Task: estimate the r2SCAN result for a Ga atom (bonded to 4 O; 3.03 Å from the defect) (the higher in shift of 2 such) at an O vacancy (charge +2; the missing O was bonded to 1 In, 1 Ga and 1 Zn; nearest metals Zn at 2.3 Å, Zn at 2.8 Å, Ga at 3.0 Å, Ga at 3.0 Å and In at 3.2 Å) in InGaZnO4 quenched into the amorphous state at 3 K ps⁻¹ (remark: not checked against measurements; a learned potential made the glass; without the cell's charged background, about 0.2 eV higher per unit of positive charge; with the core hole its sign may differ).
Answer: Ga 1s BE shift (initial state only) vs. mean Ga BE of the defect-free film 0.26 eV and change in the atom's initial-state Ga 1s binding energy on introducing the defect -0.01 eV